We ran r2SCAN on Pb3Au2 (space group P63/mmc, no. 194) and found that its V/N is 27.1 Å^3/atom. When MgB2SiN4 (space group I-42m) is calculated with SevenNet-0 (machine-learned potential), the GH is 149.0 GPa, the polycrystalline Young's modulus (Hill) is 378.5 GPa, the c11 is 386.6 GPa, the c12 is 206.7 GPa, the c13 is 209.3 GPa and the c33 is 446.7 GPa. When V3WS4Se2Te2 (space group P3m1, no. 156) is calculated with rev-vdW-DF2, the V/N is 19.7 Å^3/atom. When MoCoCu2 (space group P4/mmm) (on the lattice of MoCoNi2) is calculated with PBEsol, the net magnetic moment μ is 0.00 μB/atom. When A15 triniobium germanide is calculated with optB88-vdW (remark: doubtful: the average over energy may be far from the value at the Fermi level itself, and can even change the other way), the mean density of states in a window of roughly ±0.2 eV centred on EF is 1.464 states/eV per atom. When Ag4Ge (space group P4/nbm, no. 125) is calculated with HSE06 (remark: doubtful), the mean density of states in a window of roughly ±0.2 eV centred on EF is 0.286 states/eV per atom. We ran r2SCAN on CoIr2Sc (space group P4/mmm, no. 123) and found that its mean density of states in a window of roughly ±0.2 eV centred on EF is 0.915 states/eV per atom, its ⟨vF⟩ is 4.034 10⁵ m/s, its electron spin polarization in an energy window around EF is -12.28 % and its largest atomic spin magnetic moment is 2.018 Bohr magnetons. We ran HSE06+D3(BJ) on Mg4S2I3Br (space group Cm, no. 8) and found that its formation energy per atom is -1.64 eV/atom. We ran r²SCAN+rVV10 on ZnSnSi2O6 (space group R3, no. 146) and found that its threshold energy for strong absorption (10 per micrometer) is 3.280 eV, its power reflection coefficient at 589 nm is 11.29 %, its refractive index at a wavelength of 589 nm is 2.012, its k at 589 nm is 0.000, its refractive index at a wavelength of 193 nm is 1.706 and its k at 193 nm is 0.547. We ran PBEsol on Pd5LuGe2 (space group Immm, no. 71) and found that its formation energy per atom is -0.65 eV/atom. We ran HSE06 on Sc2Ni2Ge3 (space group Cmcm) and found that its mean density of states in a window of roughly ±0.4 eV centred on EF is 0.333 states/eV per atom. We ran M06-HF on C18H12Br4 (space group P-1, no. 2) (-1.2% biaxial strain parallel to (001)) and found that its calculated lowest direct band-gap energy E_dir is 6.723 eV. When NiTi (space group P-3) (+1.12% shear strain between [0001] and [1-100]) is calculated with MEAM (force field) (remark: doubtful: this method may have relaxed the cell to another structure than the given one), the strain energy per atom is 0.055 meV atom⁻¹ and the stress in shear is 0.125 GPa. When B20-type manganese monogermanide (noncollinear tetrahedral spin configuration) is calculated with AM05 (remark: doubtful: it includes the strain energy of another functional's geometry), the relative total energy (ferromagnetic start = 0) is 40.67 meV per Mn atom. When In3Cu3Pd4Ni2 (space group P3m1, no. 156) (pressure: 9 GPa) is calculated with SCAN, the calculated E_gap is 0.00 eV. When Ga5In2P5Sb2 (space group R3m, no. 160) (pressure: 1.5 GPa) is calculated with HSE06, the calculated E_gap is 0.45 eV.